First-principles data

## low-density a-InGaZnO4 (ρ = 5.53 g/cm³), Ga atom (bonded to 4 O; 3.63 Å from the defect) at interstitial H (charge -1; as H on metal; nearest metals Ga at 1.5 Å, Ga at 2.5 Å, Zn at 2.8 Å, Ga at 3.3 Å and Ga at 3.4 Å)
r²SCAN results
remark: not checked against measurements; a learned potential made the glass; usually not the lowest form at this charge; includes a lasting rearrangement of the glass; without the cell's charged background, about 0.2 eV higher per unit of positive charge; with the core hole its sign may differ
initial-state Ga 1s core-level binding energy shift relative to the Ga average in the defect-free film: 0.18 eV
ΔEB(Ga 1s, initial state) with respect to the same site in the defect-free cell: -0.03 eV

## a-SiO2 (4.1 OH/nm²), bis(ethylbenzene)molybdenum adsorbed on a full inhibitor layer of trimethoxy(propyl)silane (bound by Si(nPr)(OMe)3 + H* → SiC5H13O2* + CH4O; 2.8 per nm²), supercell area of 1.45 nm²
rev-vdW-DF2//r²SCAN+rVV10 results
remark: not checked against measurements; one patch of a glass that a learned potential made; the slab has a lower form
E_ads of the molecule (negative = bound): -0.63 eV